Computed values

polar o-phase of HfO2 (Pca2_1) with Si substituting 6.25% of the cations and 3.12% of the O sites left vacant without charge compensation, stress-free, one quasi-random Hf30Si2O62 cell, single domain, axis 1 the long one and 3 along the polarization as counted from fluorite by hybrid DFT (HSE06) (remark: not checked against measurements) => stress-form piezoelectric constant (e33) -1.57 C/m2, stress-form piezoelectric constant (e31) -1.60 C/m2, stress-form piezoelectric constant (e32) -0.98 C/m2, stress-form piezoelectric constant (e15) -0.32 C/m2, stress-form piezoelectric constant (e24) 0.79 C/m2
[VF5(H2O)]²⁻ dissolved in water, octahedral, triplet by ωB97M-V/SMD//B3LYP-D4 with no outer waters => lowest V–F Wiberg bond index 0.41, maximum V–F Wiberg bond index 0.46, WBI(V–OH₂) 0.21
gaseous AlBr3(SMe2), name: tribromo(dimethyl sulfide)aluminium by B2GP-PLYP-D3(BJ)//ωB97X-D3(BJ) (remark: not checked against measurements) => vertical ionisation energy (VIE) 9.86 eV, adiabatic IP 9.36 eV, adiabatic electron affinity (anion is a weakly bound complex of fragments) 1.22 eV, vertical detachment energy of the anion (weakly bound fragments) 4.89 eV
near-interfacial oxygen vacancy in the SiO2/Si(001) system, 3.1 Å into the amorphous SiO2 from interface 2, at a site bonded to 2 Si, Fermi level at the VBM of Si, against O2 molecules by HISS (remark: one site in one model; probably a metastable form; the defect moves or rebonds away from this site; not converged with the cell's size; not checked against measurements) => ΔE_f, charge state +2 7.36 eV
reaction Mo(C6H6)(CO)3* + O* → Mo(cyclo[CCHCHCHCHCH])(CO)3* + OH* on Mo(110) by r2SCAN+rVV10//rev-vdW-DF2 (remark: the same calculation in rev-vdW-DF2 missed its lab check) => barrier height from the separately adsorbed reactants 2.56 eV
[Cu(C3H4N2)2(H2O)4]²⁺(aq), octahedral, doublet, ligand bound by 2 ring N, protonated at ring N ×2; ligand, in any protonation state: imidazole by B3LYP-D4/C-PCM with no outer waters => distance from the Cu center to the ligand's coordinated ring nitrogen 1.989 angstrom, d_min(Cu–OH2) 2.067 angstrom, d_max(Cu–OH2) 2.425 angstrom
amorphous Al2O3 with 7.2 F per nm², reaction HfCl4 → HfCl3* + Cl*, 1.11 nm² cell by ωB97M-V//r2SCAN+rVV10 (remark: r2SCAN+rVV10 missed its lab check on barriers; an unconfirmed saddle; one patch of a glass that a learned potential made; the slab has a lower form) => E_TS relative to the separated reactants -1.51 eV
diamond cubic silicon, substitutional arsenic atom neighboring a substitutional platinum atom (As_Si–Pt_Si), charge -1, spin 1, about C3v symmetry, nucleus: Si with 4 Si at 2.35 to 2.36 Å, 5.99 Å from the atom with the most spin, mean of 3 alike by r2SCAN on HSE06 geometries (remark: the ground state is unsure; sensitive to the k-mesh; rough, as it's sensitive to the k-mesh; the isotropic part lacks core polarization) => A_iso(²⁹Si) -6.40 MHz, anisotropic HF interaction constant b for ²⁹Si (defined by A∥ = a + 2b) -0.94 MHz
CHOH on CsCl-type RuSi(110) terminated by both Ru and Si by optB88-vdW//rev-vdW-DF2 (remark: the same calculation in rev-vdW-DF2 missed its lab check) => formation energy E_f with respect to gaseous CH4, H2O and H2 1.64 eV
α-cristobalite SiO2(101) with 4.9 single silanols per nm², band of the antisymmetric C-H stretch of CH3 bonded to C (the lower in wavenumber of 2 such; 2 modes per cell) at the reacting site after the step O-H* + Hf(MeCp)2Me(OMe) → O-Hf(MeCp)2(OMe)* + CH4, 1.6 nm² cell by r2SCAN+rVV10 (remark: the product may have lower forms) => average interatomic distance in the bonds that stretch 1.093 angstrom, Cartesian interatomic force constant along the bond 29.8 eV/Å²
the reaction Al(N(CH3)2)* + H* → Al* + HN(CH3)2* on Al-terminated Al3Ta(110) by RPBE//rev-vdW-DF2 (remark: this method puts whole depositions too far uphill) => ΔE_r (each adsorbed species calculated separately) -0.52 eV
the gas-phase dissociative electron attachment e⁻ + SiHFBr2 → SiHFBr⁻ + Br by r2SCAN-D4//ωB97X-D3(BJ) (remark: not checked against measurements) => 0 K thermochemical threshold energy 1.98 eV